Computed values

pristine Ir(111), Cl atom (bonded to 3 Ir of the surface) of the adsorbed product of the step MoCl5 → MoCl4* + Cl*, surface concentration Γ = 0.98 nm⁻² by r2SCAN on r2SCAN+rVV10 geometries (remark: the product may have lower forms) -> Bader charge of Cl (ground state) -0.34 e, Bader charge of Cl (with the core hole, counting its charge) 0.02 e, adsorbate's gain of Bader electrons with the core hole (which overstates the charge transfer) 0.69
amorphous 1:4:1 indium-gallium-zinc oxide, O atom (neighbours Ga at 1.91 Å (which has 4 O), Ga at 1.92 Å (5 O), Ga at 2.02 Å (5 O), Zn at 2.04 Å (3 O); 2.34 Å from the defect) at an O vacancy holding two H (charge 0; as two H on metals; the missing O was bonded to 1 In, 1 Ga and 2 Zn; nearest metals Zn at 1.9 Å, Zn at 2.0 Å, In at 2.2 Å, Ga at 2.3 Å and Ga at 3.6 Å) by DFT (r2SCAN) (remark: such values missed their lab check; a learned potential made the glass; includes a lasting rearrangement of the glass) -> quadrupole coupling C_Q of ¹⁷O 1.15 MHz, field-gradient asymmetry η 0.41